Relaxed structures from a DFT study of B at the coincidence interface of Rh(111) with Ti(0001)

They can include metastable forms and reference structures, such as a clean host or a free molecule. Learned potentials proposed many of the starting structures, and made any amorphous part.

A slab (BRh96Ti52, net moment 14 μB), relaxed in r2SCAN with the first 29 atoms held:
149
Lattice="10.749 0 0 -5.3745 9.3089 0 0 0 32.92" pbc="T T F"
Ti 9.1 0.612 13.345
Ti -0.865 3.447 13.334
Ti 2.001 4.011 13.334
Ti 4.849 4.749 13.345
Ti 0.08 6.211 13.334
Ti 5.78 7.66 13.281
Ti -1.983 8.309 13.345
Ti 1.156 1.181 13.366
Ti 4.026 1.808 13.354
Ti 6.964 2.796 13.354
Ti -2.893 5.595 13.366
Ti 2.954 6.894 13.366
Ti 0.976 9.066 13.354
Rh -0.889 2.148 15.394
Rh 1.826 2.3 15.398
Rh -2.259 4.455 15.398
Rh 0.405 4.557 15.369
Rh 3.139 4.639 15.394
Rh 5.879 4.569 15.435
Rh -3.647 6.913 15.39
Rh -1.033 6.882 15.394
Rh 1.649 6.914 15.398
Rh 4.472 6.888 15.39
Rh 3.054 9.119 15.435
Rh -4.983 9.178 15.39
Rh -2.342 9.291 15.435
Rh 7.153 2.127 15.521
Rh 4.511 2.305 15.521
Rh 0.302 9.237 15.521
Ti 10.73 0.023 6.503
Ti 2.888 0.734 6.499
Ti 5.778 1.453 6.528
Ti 8.659 2.179 6.524
Ti 0.81 2.887 6.526
Ti 3.708 3.584 6.525
Ti 6.601 4.316 6.499
Ti -1.246 5.039 6.525
Ti 1.646 5.743 6.525
Ti 4.541 6.456 6.504
Ti -3.31 7.189 6.504
Ti -0.407 7.903 6.525
Ti 2.472 8.618 6.499
Ti 9.085 0.504 8.676
Ti 1.242 1.2 8.672
Ti 4.118 1.906 8.697
Ti 7.002 2.664 8.696
Ti -0.843 3.36 8.695
Ti 2.062 4.075 8.695
Ti 4.947 4.79 8.677
Ti -2.921 5.508 8.672
Ti -0.009 6.231 8.695
Ti 2.889 6.959 8.672
Ti 5.778 7.659 8.667
Ti -2.071 8.373 8.677
Ti 0.842 9.098 8.696
Ti 10.714 0.034 11.051
Ti 2.833 0.719 11.066
Ti 5.779 1.454 11.115
Ti 8.637 2.176 11.088
Ti 0.797 2.864 11.091
Ti 3.724 3.567 11.088
Ti 6.616 4.371 11.064
Ti -1.257 5.062 11.091
Ti 1.674 5.743 11.091
Ti 4.541 6.437 11.051
Ti -3.292 7.198 11.051
Ti -0.397 7.925 11.088
Ti 2.514 8.579 11.065
Rh 8.499 1.429 17.715
Rh 0.429 1.466 17.683
Rh 3.104 1.492 17.714
Rh 5.782 1.454 17.75
Rh -0.917 3.766 17.688
Rh 1.755 3.804 17.692
Rh 4.442 3.818 17.718
Rh 7.152 3.753 17.711
Rh -2.281 6.081 17.682
Rh 0.384 6.098 17.688
Rh 3.071 6.122 17.683
Rh 5.793 6.107 17.683
Rh -3.63 8.447 17.682
Rh -0.974 8.421 17.713
Rh 1.714 8.425 17.712
Rh 4.43 8.426 17.684
Rh 1.752 0.674 19.88
Rh 4.434 0.673 19.898
Rh 7.13 0.669 19.901
Rh 9.823 0.667 19.884
Rh 0.409 3.003 19.878
Rh 3.1 3.021 19.892
Rh 5.793 3.008 19.898
Rh 8.479 2.991 19.887
Rh -0.945 5.325 19.877
Rh 1.743 5.347 19.878
Rh 7.125 5.327 19.879
Rh 4.441 5.354 19.879
Rh -2.295 7.651 19.878
Rh 0.389 7.657 19.886
Rh 3.089 7.666 19.884
Rh 5.781 7.66 19.876
Rh -0.931 2.23 22.086
Rh 1.758 2.234 22.061
Rh 4.43 2.236 22.068
Rh 7.127 2.229 22.092
Rh -2.279 4.555 22.082
Rh 0.406 4.558 22.076
Rh 3.092 4.553 22.062
Rh 5.782 4.562 22.085
Rh -3.625 6.884 22.084
Rh -0.937 6.881 22.081
Rh 1.751 6.883 22.086
Rh 4.438 6.885 22.088
Rh -4.966 9.212 22.088
Rh -2.284 9.207 22.084
Rh 0.406 9.21 22.091
Rh 3.099 9.209 22.098
Rh 0.413 1.455 24.248
Rh 5.775 1.457 24.247
Rh 3.093 6.104 24.248
Rh 8.469 1.446 24.28
Rh 3.092 1.456 24.258
Rh -0.939 3.774 24.265
Rh 1.751 3.78 24.257
Rh 4.434 3.782 24.257
Rh 7.124 3.776 24.265
Rh -2.283 6.107 24.256
Rh 0.41 6.112 24.263
Rh 5.775 6.114 24.27
Rh -3.631 8.437 24.27
Rh -0.934 8.437 24.264
Rh 1.757 8.438 24.281
Rh 4.431 8.44 24.284
Rh 1.761 0.678 26.417
Rh 4.437 0.68 26.412
Rh 0.415 3.011 26.413
Rh 3.097 3.006 26.41
Rh 5.779 3.008 26.413
Rh 8.472 3.042 26.426
Rh -0.933 5.331 26.412
Rh 1.751 5.328 26.412
Rh 4.44 5.328 26.416
Rh 7.126 5.331 26.415
Rh 0.379 7.642 26.425
Rh 5.816 7.642 26.431
Rh -2.277 7.657 26.415
Rh 7.062 0.719 26.523
Rh 9.886 0.721 26.523
Rh 3.096 7.582 26.524
B 3.1 9.212 27.612

A slab (BRh96Ti52, net moment 17.7 μB), relaxed in r2SCAN with the first 29 atoms held:
149
Lattice="10.749 0 0 -5.3745 9.3089 0 0 0 32.92" pbc="T T F"
Ti 9.1 0.612 13.345
Ti -0.865 3.447 13.334
Ti 2.001 4.011 13.334
Ti 4.849 4.749 13.345
Ti 0.08 6.211 13.334
Ti 5.78 7.66 13.281
Ti -1.983 8.309 13.345
Ti 1.156 1.181 13.366
Ti 4.026 1.808 13.354
Ti 6.964 2.796 13.354
Ti -2.893 5.595 13.366
Ti 2.954 6.894 13.366
Ti 0.976 9.066 13.354
Rh -0.889 2.148 15.394
Rh 1.826 2.3 15.398
Rh -2.259 4.455 15.398
Rh 0.405 4.557 15.369
Rh 3.139 4.639 15.394
Rh 5.879 4.569 15.435
Rh -3.647 6.913 15.39
Rh -1.033 6.882 15.394
Rh 1.649 6.914 15.398
Rh 4.472 6.888 15.39
Rh 3.054 9.119 15.435
Rh -4.983 9.178 15.39
Rh -2.342 9.291 15.435
Rh 7.153 2.127 15.521
Rh 4.511 2.305 15.521
Rh 0.302 9.237 15.521
Ti 6.36 4.13 6.257
Ti -0.959 4.977 6.307
Ti 8.655 2.204 6.373
Ti 0.024 0.009 6.524
Ti 2.835 0.623 6.481
Ti 5.74 1.312 6.466
Ti 0.874 2.789 6.483
Ti 3.636 3.556 6.518
Ti 1.721 5.798 6.523
Ti 4.527 6.476 6.479
Ti -0.396 7.892 6.51
Ti 2.482 8.618 6.505
Ti -3.238 6.881 6.599
B 8.162 4.12 7.354
Ti 4.124 1.903 8.643
Ti 6.988 2.634 8.626
Ti -0.865 3.342 8.645
Ti 4.95 4.84 8.641
Ti 9.078 0.535 8.65
Ti 1.281 1.228 8.707
Ti 2.007 4.105 8.68
Ti -0.035 6.255 8.677
Ti 2.928 6.975 8.693
Ti 5.799 7.674 8.66
Ti -2.081 8.386 8.674
Ti 0.83 9.056 8.715
Ti -2.919 5.55 8.926
Ti 10.702 0.034 11.047
Ti 6.57 4.308 11.05
Ti 4.58 6.433 11.044
Ti 2.858 0.725 11.068
Ti 5.778 1.449 11.1
Ti 8.629 2.192 11.065
Ti 0.79 2.869 11.087
Ti 3.71 3.568 11.07
Ti -1.187 5.045 11.084
Ti 1.681 5.756 11.086
Ti -3.312 7.268 11.074
Ti -0.423 7.897 11.085
Ti 2.523 8.586 11.066
Rh 8.499 1.429 17.714
Rh 0.43 1.467 17.682
Rh 3.104 1.491 17.711
Rh 5.782 1.454 17.749
Rh -0.917 3.766 17.689
Rh 1.753 3.805 17.688
Rh 4.444 3.82 17.714
Rh 7.153 3.754 17.712
Rh -2.28 6.082 17.683
Rh 0.385 6.098 17.689
Rh 3.072 6.122 17.683
Rh 5.794 6.108 17.683
Rh -3.629 8.447 17.683
Rh -0.973 8.421 17.715
Rh 1.714 8.425 17.712
Rh 4.431 8.426 17.683
Rh 1.757 0.681 19.881
Rh 4.431 0.679 19.898
Rh 7.127 0.671 19.898
Rh 9.826 0.669 19.88
Rh 0.417 3.003 19.879
Rh 3.101 3.021 19.887
Rh 5.786 3.009 19.898
Rh 8.48 2.991 19.887
Rh -0.943 5.325 19.878
Rh 1.747 5.341 19.878
Rh 4.439 5.348 19.879
Rh 7.125 5.326 19.881
Rh -2.295 7.653 19.88
Rh 0.39 7.657 19.887
Rh 3.089 7.663 19.881
Rh 5.782 7.66 19.877
Rh -0.932 2.23 22.082
Rh 1.752 2.23 22.082
Rh 4.438 2.232 22.088
Rh 7.129 2.229 22.088
Rh -2.279 4.556 22.082
Rh 0.408 4.557 22.078
Rh 3.093 4.56 22.082
Rh 5.782 4.562 22.086
Rh -3.624 6.884 22.084
Rh -0.937 6.88 22.082
Rh 1.751 6.883 22.082
Rh 4.439 6.885 22.084
Rh -4.966 9.21 22.085
Rh -2.283 9.208 22.086
Rh 0.406 9.208 22.088
Rh 3.1 9.209 22.086
Rh 0.408 1.453 24.265
Rh 3.093 1.453 24.264
Rh 5.781 1.454 24.263
Rh 8.47 1.453 24.263
Rh -0.938 3.78 24.263
Rh 1.75 3.782 24.263
Rh 4.437 3.783 24.263
Rh 7.124 3.782 24.264
Rh -2.283 6.107 24.265
Rh 0.405 6.108 24.263
Rh 3.093 6.11 24.265
Rh 5.78 6.11 24.268
Rh -3.625 8.434 24.268
Rh -0.939 8.434 24.263
Rh 1.75 8.435 24.264
Rh 4.438 8.435 24.268
Rh 1.756 0.677 26.42
Rh 4.442 0.677 26.417
Rh 7.129 0.679 26.417
Rh 9.817 0.68 26.419
Rh 0.412 3.006 26.417
Rh 3.098 3.005 26.417
Rh 5.784 3.005 26.417
Rh 8.472 3.005 26.417
Rh -0.933 5.331 26.416
Rh 1.753 5.333 26.417
Rh 4.439 5.333 26.419
Rh 7.127 5.331 26.42
Rh -2.276 7.657 26.419
Rh 0.41 7.659 26.417
Rh 3.097 7.662 26.42
Rh 5.785 7.66 26.422

A slab (BRh96Ti52, net moment 17.8 μB), relaxed in r2SCAN with the first 29 atoms held:
149
Lattice="10.749 0 0 -5.3745 9.3089 0 0 0 32.92" pbc="T T F"
Ti 9.1 0.612 13.345
Ti -0.865 3.447 13.334
Ti 2.001 4.011 13.334
Ti 4.849 4.749 13.345
Ti 0.08 6.211 13.334
Ti 5.78 7.66 13.281
Ti -1.983 8.309 13.345
Ti 1.156 1.181 13.366
Ti 4.026 1.808 13.354
Ti 6.964 2.796 13.354
Ti -2.893 5.595 13.366
Ti 2.954 6.894 13.366
Ti 0.976 9.066 13.354
Rh -0.889 2.148 15.394
Rh 1.826 2.3 15.398
Rh -2.259 4.455 15.398
Rh 0.405 4.557 15.369
Rh 3.139 4.639 15.394
Rh 5.879 4.569 15.435
Rh -3.647 6.913 15.39
Rh -1.033 6.882 15.394
Rh 1.649 6.914 15.398
Rh 4.472 6.888 15.39
Rh 3.054 9.119 15.435
Rh -4.983 9.178 15.39
Rh -2.342 9.291 15.435
Rh 7.153 2.127 15.521
Rh 4.511 2.305 15.521
Rh 0.302 9.237 15.521
Ti 3.172 0.617 6.258
Ti 0.723 3.164 6.309
Ti 3.694 3.568 6.375
Ti 5.923 1.49 6.465
Ti 8.667 2.195 6.51
Ti 6.6 4.325 6.505
Ti -1.327 5.076 6.522
Ti 1.704 5.845 6.484
Ti 4.534 6.501 6.524
Ti -3.316 7.168 6.48
Ti -0.342 7.854 6.518
Ti 2.598 8.628 6.481
Ti 0.215 0.239 6.597
B 2.281 2.184 7.354
Ti 4.155 1.909 8.627
Ti 2.093 4.064 8.646
Ti -2.111 8.35 8.642
Ti 0.845 9.105 8.642
Ti 9.082 0.489 8.674
Ti 7.043 2.675 8.714
Ti -0.845 3.326 8.677
Ti 4.927 4.771 8.651
Ti -2.949 5.533 8.693
Ti -0.004 6.169 8.68
Ti 2.85 6.979 8.707
Ti 5.758 7.67 8.659
Ti 1.206 1.181 8.925
Ti 2.912 0.712 11.05
Ti 4.549 6.428 11.047
Ti -3.306 7.234 11.044
Ti 5.785 1.456 11.1
Ti 8.675 2.17 11.085
Ti 0.779 2.933 11.084
Ti 3.716 3.553 11.066
Ti 6.606 4.376 11.065
Ti -1.271 5.061 11.086
Ti 1.675 5.733 11.087
Ti -0.39 7.913 11.07
Ti 2.497 8.597 11.068
Ti 5.291 9.291 11.074
Rh 8.5 1.43 17.714
Rh 0.43 1.467 17.683
Rh 3.104 1.491 17.711
Rh 5.782 1.454 17.749
Rh -0.917 3.767 17.689
Rh 1.753 3.805 17.689
Rh 4.444 3.82 17.714
Rh 7.153 3.754 17.712
Rh -2.28 6.082 17.683
Rh 0.385 6.098 17.689
Rh 3.072 6.122 17.682
Rh 5.794 6.108 17.683
Rh -3.629 8.447 17.682
Rh -0.973 8.422 17.714
Rh 1.714 8.425 17.711
Rh 4.431 8.426 17.683
Rh 1.757 0.681 19.881
Rh 4.432 0.679 19.898
Rh 7.127 0.671 19.898
Rh 9.826 0.669 19.88
Rh 0.417 3.004 19.878
Rh 3.101 3.021 19.887
Rh 5.787 3.009 19.898
Rh 8.481 2.991 19.887
Rh -0.942 5.325 19.878
Rh 1.748 5.342 19.879
Rh 4.439 5.348 19.88
Rh 7.125 5.326 19.881
Rh -2.295 7.653 19.88
Rh 0.39 7.657 19.887
Rh 3.089 7.663 19.881
Rh 5.782 7.66 19.877
Rh -0.931 2.23 22.082
Rh 1.752 2.23 22.082
Rh 4.438 2.232 22.088
Rh 7.13 2.229 22.088
Rh -2.278 4.556 22.082
Rh 0.408 4.557 22.077
Rh 3.093 4.56 22.082
Rh 5.783 4.562 22.086
Rh -3.624 6.884 22.084
Rh -0.937 6.88 22.082
Rh 1.751 6.883 22.082
Rh 4.44 6.885 22.084
Rh -4.965 9.21 22.084
Rh -2.283 9.208 22.086
Rh 0.407 9.209 22.087
Rh 3.1 9.209 22.085
Rh 0.408 1.453 24.265
Rh 3.093 1.454 24.264
Rh 5.781 1.454 24.263
Rh 8.47 1.453 24.263
Rh -0.937 3.78 24.263
Rh 1.75 3.782 24.263
Rh 4.437 3.783 24.263
Rh 7.124 3.782 24.264
Rh -2.283 6.108 24.265
Rh 0.405 6.109 24.263
Rh 3.094 6.11 24.265
Rh 5.78 6.11 24.268
Rh -3.625 8.435 24.268
Rh -0.939 8.434 24.263
Rh 1.751 8.435 24.264
Rh 4.438 8.435 24.268
Rh 1.756 0.678 26.42
Rh 4.442 0.677 26.418
Rh 7.129 0.679 26.418
Rh 9.818 0.68 26.42
Rh 0.412 3.006 26.417
Rh 3.098 3.006 26.418
Rh 5.784 3.005 26.418
Rh 8.473 3.005 26.417
Rh -0.933 5.331 26.417
Rh 1.753 5.333 26.417
Rh 4.439 5.333 26.42
Rh 7.128 5.331 26.42
Rh -2.276 7.657 26.42
Rh 0.41 7.659 26.418
Rh 3.097 7.662 26.421
Rh 5.785 7.66 26.422

A slab (BRh96Ti52, net moment 13.6 μB), relaxed in r2SCAN with the first 29 atoms held:
149
Lattice="10.749 0 0 -5.3745 9.3089 0 0 0 32.92" pbc="T T F"
Ti 9.1 0.612 13.345
Ti -0.865 3.447 13.334
Ti 2.001 4.011 13.334
Ti 4.849 4.749 13.345
Ti 0.08 6.211 13.334
Ti 5.78 7.66 13.281
Ti -1.983 8.309 13.345
Ti 1.156 1.181 13.366
Ti 4.026 1.808 13.354
Ti 6.964 2.796 13.354
Ti -2.893 5.595 13.366
Ti 2.954 6.894 13.366
Ti 0.976 9.066 13.354
Rh -0.889 2.148 15.394
Rh 1.826 2.3 15.398
Rh -2.259 4.455 15.398
Rh 0.405 4.557 15.369
Rh 3.139 4.639 15.394
Rh 5.879 4.569 15.435
Rh -3.647 6.913 15.39
Rh -1.033 6.882 15.394
Rh 1.649 6.914 15.398
Rh 4.472 6.888 15.39
Rh 3.054 9.119 15.435
Rh -4.983 9.178 15.39
Rh -2.342 9.291 15.435
Rh 7.153 2.127 15.521
Rh 4.511 2.305 15.521
Rh 0.302 9.237 15.521
B 2.058 4.059 5.626
Ti 2.846 0.844 6.482
Ti 0.668 2.75 6.523
Ti 3.895 3.537 6.524
Ti 6.669 4.363 6.535
Ti -1.135 5.022 6.503
Ti 1.614 5.915 6.525
Ti 4.485 6.375 6.482
Ti -3.303 7.19 6.529
Ti 2.505 8.642 6.518
Ti 5.365 9.238 6.535
Ti 5.784 1.404 6.55
Ti 8.617 2.204 6.554
Ti -0.473 7.944 6.554
Ti 2.062 4.064 8.568
Ti 9.101 0.544 8.685
Ti 1.241 1.161 8.708
Ti 4.12 1.853 8.734
Ti 6.955 2.651 8.713
Ti -0.883 3.392 8.733
Ti 4.977 4.812 8.716
Ti -2.842 5.513 8.675
Ti -0.037 6.248 8.726
Ti 2.942 6.982 8.704
Ti 5.758 7.589 8.672
Ti -2.108 8.429 8.677
Ti 0.877 9.064 8.711
Ti 10.708 0.025 11.051
Ti 2.829 0.712 11.078
Ti 5.781 1.453 11.119
Ti 8.634 2.172 11.091
Ti 0.812 2.875 11.063
Ti 3.707 3.571 11.058
Ti 6.63 4.374 11.065
Ti -1.258 5.069 11.104
Ti 1.679 5.727 11.06
Ti 4.548 6.437 11.066
Ti -3.29 7.198 11.05
Ti -0.405 7.934 11.089
Ti 2.515 8.582 11.07
Rh 8.499 1.43 17.714
Rh 0.43 1.467 17.683
Rh 3.104 1.492 17.711
Rh 5.781 1.454 17.749
Rh -0.917 3.767 17.689
Rh 1.753 3.805 17.688
Rh 4.444 3.82 17.715
Rh 7.153 3.754 17.711
Rh -2.28 6.082 17.683
Rh 0.385 6.098 17.689
Rh 3.071 6.122 17.682
Rh 5.794 6.108 17.683
Rh -3.629 8.447 17.683
Rh -0.973 8.422 17.714
Rh 1.713 8.425 17.711
Rh 4.431 8.426 17.683
Rh 1.757 0.681 19.881
Rh 4.431 0.68 19.898
Rh 7.127 0.671 19.898
Rh 9.826 0.669 19.88
Rh 0.417 3.004 19.878
Rh 3.101 3.022 19.887
Rh 5.787 3.01 19.898
Rh 8.48 2.991 19.887
Rh -0.943 5.325 19.879
Rh 1.747 5.341 19.878
Rh 4.439 5.349 19.88
Rh 7.125 5.326 19.881
Rh -2.295 7.653 19.88
Rh 0.39 7.657 19.887
Rh 3.089 7.663 19.881
Rh 5.782 7.66 19.877
Rh -0.931 2.23 22.082
Rh 1.752 2.23 22.082
Rh 4.438 2.232 22.088
Rh 7.129 2.23 22.088
Rh -2.279 4.556 22.082
Rh 0.408 4.557 22.078
Rh 3.093 4.56 22.082
Rh 5.782 4.562 22.086
Rh -3.624 6.884 22.084
Rh -0.937 6.88 22.082
Rh 1.751 6.884 22.082
Rh 4.439 6.885 22.084
Rh -4.966 9.21 22.084
Rh -2.283 9.208 22.086
Rh 0.406 9.209 22.088
Rh 3.1 9.209 22.085
Rh 0.408 1.453 24.265
Rh 3.093 1.454 24.265
Rh 5.781 1.454 24.263
Rh 8.47 1.453 24.263
Rh -0.938 3.78 24.263
Rh 1.75 3.782 24.263
Rh 4.437 3.783 24.263
Rh 7.124 3.782 24.264
Rh -2.283 6.108 24.265
Rh 0.405 6.109 24.263
Rh 3.093 6.11 24.265
Rh 5.78 6.11 24.268
Rh -3.625 8.435 24.268
Rh -0.939 8.435 24.264
Rh 1.75 8.435 24.264
Rh 4.438 8.436 24.268
Rh 1.756 0.678 26.421
Rh 4.442 0.677 26.418
Rh 7.128 0.679 26.418
Rh 9.817 0.68 26.42
Rh 0.412 3.006 26.417
Rh 3.098 3.006 26.418
Rh 5.784 3.005 26.418
Rh 8.472 3.005 26.418
Rh -0.933 5.331 26.417
Rh 1.753 5.333 26.417
Rh 4.439 5.333 26.42
Rh 7.127 5.331 26.42
Rh -2.276 7.657 26.42
Rh 0.41 7.659 26.418
Rh 3.097 7.662 26.421
Rh 5.785 7.66 26.422

A slab (BRh96Ti52, net moment 13.5 μB), relaxed in r2SCAN with the first 29 atoms held:
149
Lattice="10.749 0 0 -5.3745 9.3089 0 0 0 32.92" pbc="T T F"
Ti 9.1 0.612 13.345
Ti -0.865 3.447 13.334
Ti 2.001 4.011 13.334
Ti 4.849 4.749 13.345
Ti 0.08 6.211 13.334
Ti 5.78 7.66 13.281
Ti -1.983 8.309 13.345
Ti 1.156 1.181 13.366
Ti 4.026 1.808 13.354
Ti 6.964 2.796 13.354
Ti -2.893 5.595 13.366
Ti 2.954 6.894 13.366
Ti 0.976 9.066 13.354
Rh -0.889 2.148 15.394
Rh 1.826 2.3 15.398
Rh -2.259 4.455 15.398
Rh 0.405 4.557 15.369
Rh 3.139 4.639 15.394
Rh 5.879 4.569 15.435
Rh -3.647 6.913 15.39
Rh -1.033 6.882 15.394
Rh 1.649 6.914 15.398
Rh 4.472 6.888 15.39
Rh 3.054 9.119 15.435
Rh -4.983 9.178 15.39
Rh -2.342 9.291 15.435
Rh 7.153 2.127 15.521
Rh 4.511 2.305 15.521
Rh 0.302 9.237 15.521
B 2.873 6.959 5.64
Ti 2.898 0.731 6.523
Ti 8.709 2.209 6.546
Ti 3.673 3.662 6.5
Ti 6.609 4.267 6.525
Ti 1.515 5.607 6.519
Ti 4.718 6.392 6.49
Ti -3.248 7.236 6.538
Ti -0.278 7.873 6.503
Ti 2.43 8.826 6.508
Ti 5.286 9.226 6.488
Ti 5.696 1.483 6.566
Ti 0.817 2.796 6.569
Ti -1.285 5.067 6.55
Ti 2.892 6.961 8.534
Ti 9.143 0.538 8.72
Ti 1.222 1.12 8.673
Ti 4.075 1.963 8.707
Ti 7.038 2.621 8.707
Ti -0.83 3.408 8.71
Ti 2.074 4.036 8.729
Ti 4.939 4.729 8.71
Ti -2.963 5.493 8.685
Ti -0.043 6.257 8.733
Ti 5.802 7.665 8.707
Ti -1.992 8.374 8.674
Ti 0.803 9.112 8.74
Ti 4.522 6.435 11.018
Ti -3.275 7.199 11.05
Ti 2.522 8.559 11.03
Ti 10.721 0.032 11.066
Ti 2.834 0.714 11.064
Ti 5.776 1.465 11.118
Ti 8.636 2.18 11.094
Ti 0.793 2.852 11.09
Ti 3.721 3.562 11.104
Ti 6.618 4.372 11.067
Ti -1.261 5.06 11.096
Ti 1.688 5.755 11.06
Ti -0.402 7.932 11.101
Rh 8.499 1.429 17.714
Rh 0.43 1.467 17.683
Rh 3.104 1.491 17.711
Rh 5.782 1.454 17.749
Rh -0.917 3.767 17.689
Rh 1.753 3.805 17.688
Rh 4.444 3.82 17.715
Rh 7.153 3.753 17.712
Rh -2.28 6.082 17.683
Rh 0.385 6.098 17.689
Rh 3.072 6.122 17.682
Rh 5.794 6.108 17.683
Rh -3.629 8.447 17.683
Rh -0.973 8.421 17.715
Rh 1.714 8.425 17.711
Rh 4.431 8.426 17.683
Rh 1.757 0.681 19.881
Rh 4.431 0.68 19.898
Rh 7.127 0.671 19.898
Rh 9.826 0.669 19.88
Rh 0.417 3.004 19.878
Rh 3.101 3.021 19.887
Rh 5.787 3.009 19.898
Rh 8.481 2.991 19.887
Rh -0.942 5.325 19.879
Rh 1.748 5.341 19.878
Rh 4.439 5.348 19.88
Rh 7.125 5.326 19.881
Rh -2.295 7.653 19.88
Rh 0.39 7.657 19.887
Rh 3.089 7.663 19.881
Rh 5.782 7.66 19.878
Rh -0.931 2.23 22.082
Rh 1.752 2.23 22.082
Rh 4.438 2.232 22.088
Rh 7.129 2.229 22.088
Rh -2.278 4.556 22.082
Rh 0.408 4.557 22.078
Rh 3.093 4.56 22.082
Rh 5.782 4.562 22.086
Rh -3.624 6.884 22.084
Rh -0.937 6.88 22.082
Rh 1.751 6.883 22.082
Rh 4.44 6.885 22.084
Rh -4.966 9.21 22.084
Rh -2.283 9.208 22.086
Rh 0.407 9.208 22.088
Rh 3.1 9.209 22.086
Rh 0.408 1.453 24.265
Rh 3.093 1.454 24.264
Rh 5.781 1.454 24.263
Rh 8.47 1.453 24.263
Rh -0.937 3.78 24.263
Rh 1.75 3.782 24.263
Rh 4.437 3.783 24.263
Rh 7.124 3.782 24.264
Rh -2.283 6.108 24.265
Rh 0.405 6.108 24.263
Rh 3.094 6.11 24.265
Rh 5.78 6.11 24.268
Rh -3.625 8.435 24.268
Rh -0.939 8.434 24.264
Rh 1.751 8.435 24.264
Rh 4.438 8.435 24.268
Rh 1.756 0.677 26.42
Rh 4.442 0.677 26.418
Rh 7.129 0.679 26.418
Rh 9.817 0.68 26.42
Rh 0.412 3.006 26.417
Rh 3.098 3.005 26.418
Rh 5.784 3.005 26.418
Rh 8.473 3.005 26.417
Rh -0.933 5.331 26.417
Rh 1.753 5.333 26.417
Rh 4.439 5.333 26.42
Rh 7.128 5.331 26.42
Rh -2.276 7.657 26.42
Rh 0.41 7.659 26.418
Rh 3.097 7.662 26.421
Rh 5.785 7.66 26.422
